r²SCAN predicts that Pb2GeSi9 (P3m1, #156) has a lowest optical phonon at the zone centre (negative if imaginary) of 29.22 cm⁻¹.
LDA predicts that SnHg3Se2Te2 (Fmm2) has a lowest optical phonon at the zone centre (negative if imaginary) of 29.73 cm⁻¹.
PET-MAD-S 1.6 (machine-learned potential) gives TiNbWAl (P4mm, #99) a lowest optical phonon at the zone centre (negative if imaginary) of 145.8 cm⁻¹.
GGA-PBEsol predicts that WMn2Pt (P4/mmm, #123) (+1.6% strain applied along the [110] axis) has a lowest optical phonon at the zone centre (negative if imaginary) of 112.3 cm⁻¹.
r2SCAN+D3(BJ) predicts that K2CaTa2O7 (I4/mmm) has a lowest optical phonon at the zone centre (negative if imaginary) of -76.97 cm⁻¹, a mean electronic relative permittivity of 3.843, a long-wavelength refractive index (mean over directions) of 1.960 and a birefringence (extraordinary less ordinary index) of -0.099.
HSE gives Cs3SeO4F (P-43m, #215) a lowest optical phonon at the zone centre (negative if imaginary) of 28.16 cm⁻¹.
r²SCAN predicts that Cs4TlF5 (I4, #79) has a lowest optical phonon at the zone centre (negative if imaginary) of 31.58 cm⁻¹, a mean electronic relative permittivity of 2.515, a long-wavelength refractive index (mean over directions) of 1.586 and a birefringence (extraordinary less ordinary index) of 0.002.
r²SCAN gives BaAgZn2Ga (Imm2, #44) (at a pressure of 2 GPa) a lowest optical phonon at the zone centre (negative if imaginary) of 41.97 cm⁻¹.
MACE-MPA-0 (machine-learned potential) predicts that NaLiSO4 (I-4, #82) (lattice fixed to that of NaLiSeO4) has a lowest optical phonon at the zone centre (negative if imaginary) of 109.2 cm⁻¹.
r²SCAN gives Ba2Sb2O5 (P21/c) a lowest optical phonon at the zone centre (negative if imaginary) of 36.72 cm⁻¹, a mean electronic relative permittivity of 4.569 and a long-wavelength refractive index (mean over directions) of 2.137.
PET-OMAD-S (machine-learned potential) gives Y2Pt3PdAl2 (P3m1, #156) a lowest optical phonon at the zone centre (negative if imaginary) of 67.08 cm⁻¹.
PET-MAD-S 1.6 (machine-learned potential) predicts that MgZrCuZn (F-43m, #216) has a lowest optical phonon at the zone centre (negative if imaginary) of 117.3 cm⁻¹.
MACE-MPA-0 (machine-learned potential) gives W2MoC2Si (Amm2) a lowest optical phonon at the zone centre (negative if imaginary) of 77.39 cm⁻¹.
CHGNet 0.3.0 (machine-learned potential) predicts that K2CoF2Br2 (C2/m, #12) has a lowest optical phonon at the zone centre (negative if imaginary) of 40.67 cm⁻¹.
SevenNet-l3i5 (machine-learned potential) predicts that Ta4TiN5 (P-6m2, #187) has a lowest optical phonon at the zone centre (negative if imaginary) of 67.21 cm⁻¹.
GGA-PBEsol gives AgLaO2 (P63/mmc) a lowest optical phonon at the zone centre (negative if imaginary) of -52.12 cm⁻¹, a mean electronic relative permittivity of 5.952, a long-wavelength refractive index (mean over directions) of 2.440 and a birefringence (extraordinary less ordinary index) of -0.120.
PBEsol+U+D4 gives Cd3Se2Te (P3m1) a lowest optical phonon at the zone centre (negative if imaginary) of 25.14 cm⁻¹.
HSE predicts that CaPbC4N4S4 (C2, #5) has a lowest optical phonon at the zone centre (negative if imaginary) of 40.86 cm⁻¹.
BEEF-vdW predicts that LiPtH (P4/mmm, #123) has a lowest optical phonon at the zone centre (negative if imaginary) of -425.0 cm⁻¹.
HSE gives Cs2Al2As2S (C2/m, #12) (at a pressure of 8 GPa) a lowest optical phonon at the zone centre (negative if imaginary) of 62.71 cm⁻¹.
GGA-PBEsol gives Sr2PdCu (R3m, #160) (biaxially strained by -2% in the (11-20) plane) a lowest optical phonon at the zone centre (negative if imaginary) of 74.82 cm⁻¹.
PET-OMat-S (machine-learned potential) gives Ti2GaP (Cmcm) (on the lattice of Zr2GaP) a lowest optical phonon at the zone centre (negative if imaginary) of 72.96 cm⁻¹.
r²SCAN gives Sc2S (I4/mmm, #139) a lowest optical phonon at the zone centre (negative if imaginary) of 134.0 cm⁻¹.
r2SCAN+D3(BJ) predicts that C3IN (P21/m) (at 1.5 GPa) has a lowest optical phonon at the zone centre (negative if imaginary) of 44.84 cm⁻¹.